## WPt2 (Immm), Si substituting for W, 1 in 9
DFT-PBEsol results
substitution energy: 0.46 eV

## In3Al2PAs4 (Imm2), Se substituting for As (site 4 of 4), 1 in 20
DFT-HSE06 results
computed widest gap near the Fermi level: 1.240 eV
computed gap between filled and empty levels: 0.000 eV

## trigonal CoPtCu<sub>4</sub> intermetallic (#164), (10-10) surface, 4.5 Å film
HSE12s results
remark: doubtful
work function: 4.57 eV

## tetragonal FePt<sub>3</sub> intermetallic (#123), Fe-site Na, 1 in 8
DFT-r2SCAN results
lattice constant a: 3.906 Å
lattice constant c: 3.861 Å
mean distance from the doped site to its 12 nearest neighbours: 2.793 Å
change in volume per atom: 0.527 %

## Au5Ag6Sn (Immm), (001) surface, 6.1 Å film
DFT-HSE06 results
remark: doubtful
work function: 4.46 eV

## orthorhombic lanthanum tungsten nitride La<sub>2</sub>WN<sub>4</sub> (010) surface (#70), 8.0 Å film
DFT-PBEsol results
electron affinity: 3.37 eV

## tetragonal copper cadmium oxide Cu<sub>2</sub>CdO<sub>4</sub> (#88), Cd-site Al, 1 in 4
DFT-r2SCAN results
remark: doubtful
substitution energy: -3.14 eV

## Nb2AuC (R3m)
DFT-HSE06 results
remark: doubtful: it includes the strain energy of another functional's geometry
formation energy: -0.48 eV/atom

## tetragonal Zr<sub>4</sub>AuIn<sub>3</sub> intermetallic (#123), neutral missing In atom (site 1 of 2), 32-atom cell, from the pure elements
DFT-HSE06 results
remark: doubtful: it includes the strain energy of another functional's geometry
formation energy: 2.84 eV

## tetragonal hafnium zirconium carbide Hf<sub>2</sub>ZrC<sub>3</sub> (100) surface (#139), 9.8 Å film
r2SCAN+SOC results
work function: 3.33 eV

## KNaLaNbO5 (P4/nmm), (100) surface, 11.5 Å film
DFT-PBEsol results
surface energy: 0.81 J/m2

## monoclinic zirconium trisulphide (#11), S-site Al (site 2 of 3), 1 in 36
DFT (LDA) results
remark: doubtful: it includes the strain energy of another functional's geometry
substitution energy: 1.07 eV

## WTi2IrO8 (Cmm2), F substituting for O (site 2 of 4), 12.5% F
DFT-HSE06 results
remark: doubtful: this method may have relaxed the cell to another structure than the given one
density of states within about 0.4 eV of the Fermi level: 0.067 states/eV per atom

## bandylite (H<sub>4</sub>CuBO<sub>4</sub>Cl)
DFT-r2SCAN results
computed widest gap near the Fermi level: 3.095 eV
computed gap between filled and empty levels: 0.911 eV

## monoclinic bismuth orthoniobate (#15)
DFT-PBEsol results
bulk modulus: 145 GPa

## rhombohedral sodium chromium selenide NaCrSe<sub>2</sub> (11-20) surface (#160), 3.7 Å film
r2SCAN+SOC results
surface energy: 0.53 J/m2

## monoclinic Sn<sub>2</sub>Mo<sub>2</sub>S<sub>7</sub>Te (#8)
DFT-r2SCAN results
lattice constant a: 12.88 Å
lattice constant b: 6.991 Å
lattice constant c: 7.527 Å

## monoclinic WSi<sub>7</sub>C<sub>8</sub> (#6), C-site B (site 2 of 8), 1 in 16
GFN1-xTB (tight binding) results
density of states within about 0.4 eV of the Fermi level: 0.200 states/eV per atom

## hexagonal tantalum diboride, B-site Te, 1 in 16
HSEsol results
density of states within about 0.4 eV of the Fermi level: 0.290 states/eV per atom

## monoclinic WSi<sub>2</sub>O<sub>6</sub> (001) surface (#15), 4.8 Å film
BLYP results
density of states within about 0.2 eV of the Fermi level: 0.294 states/eV per atom

## tetragonal yttrium iron palladium silicide YFePdSi<sub>2</sub> (#119), neutral missing Pd atom, 25-atom cell, from the pure elements
MACE-MPA-0 (machine-learned potential) results
formation energy: 1.86 eV

## K2CdSbH (P21/m), (010) surface, 4.8 Å film
DFT-HSE06 results
electron affinity: 1.29 eV

## tetragonal magnesium cadmium mercury selenide MgCd<sub>2</sub>Hg<sub>2</sub>Se<sub>5</sub> (#119)
WC results
bulk modulus: 51 GPa

## tetragonal Mg<sub>4</sub>NiCu intermetallic (#124), (101) surface, 6.0 Å film
DFT-PBEsol results
work function: 3.77 eV

## InGaAl3Sb5 (R3m), (11-20) surface, 8.8 Å film
DFT-PBEsol results
surface energy: 0.54 J/m2

## Ti6Sn2O (Fm-3m), neutral Ti interstitial, 36-atom cell, from the pure elements
DFT (LDA) results
remark: doubtful: it includes the strain energy of another functional's geometry
formation energy: 2.61 eV

## trigonal GaAl<sub>3</sub>AsSb<sub>3</sub> (#156), neutral missing Sb atom (site 3 of 3), 32-atom cell
B1WC results
net spin moment of the cell: 1 μB
largest spin moment on one atom: 0.064 μB

## trigonal TaSn<sub>2</sub>S<sub>2</sub>Se<sub>4</sub> (#156), S-site Cl (next to 3 Ta), 1 in 8
optB88-vdW results
remark: doubtful: the average over energy may be far from the value at the Fermi level itself, and can even change the other way
density of states within about 0.4 eV of the Fermi level: 0.241 states/eV per atom

## Zr2NiSi2 (C2/m), (010) surface, 5.8 Å film
PBEsol+DMFT results
largest lasting moment of a d shell in the paramagnet: 0.039 μB
largest instantaneous moment of a d shell: 1.032 μB
mass enhancement of the quasiparticles: 1.036

## tetragonal titanium tungsten boride Ti<sub>2</sub>WB<sub>2</sub> (100) surface (#127), 6.0 Å film
r2SCAN+D3(BJ)-ATM results
work function: 3.88 eV

## hafnium titanium carbide Hf<sub>4</sub>TiC<sub>5</sub>, thin (100)-oriented layer, about 7 Å thick ({310} on the underlying cubic axes), with B for the outermost C
DFT-r2SCAN results
work function: 3.96 eV

## hexagonal tantalum cobalt silicide TaCo<sub>6</sub>Si<sub>6</sub> (10-11) surface (#191), 10.9 Å film
DFT-r2SCAN results
work function: 5.05 eV